When a C atom (in a molecule with no bond to the surface; bonded to 3 H and N; one of 8 alike) of intact adsorbed Zr(NMe2)4 on amorphous SiO2 with 4.1 Si-CH3 groups/nm² (adsorption density 0.69 nm⁻²) is calculated with HSE06 ΔSCF on r²SCAN+rVV10 geometries (remark: not checked against measurements; one small patch, and a learned potential made the glass), the ΔBE(C 1s) relative to C bound to 3 H and N in Zr(NMe2)4(g) is -0.80 eV.